Simulation summary

Within r2SCAN+rVV10, without spin-orbit coupling, HfCa₂P₂Br₂ (space group R3̄m) is found to have an electron effective mass of 0.45 electron masses.
zinc-blende BeS (space group F-43m) was studied in DFT-r2SCAN, where its electron effective mass equals 0.37 electron masses.
Within DFT-r2SCAN, MoTe₂ (space group P6₃/mmc) is found to have an electron effective mass of 0.44 electron masses.
CdSb₂O₆ (space group P3̄1m) was studied in DFT-r2SCAN, where its electron effective mass equals 0.27 electron masses.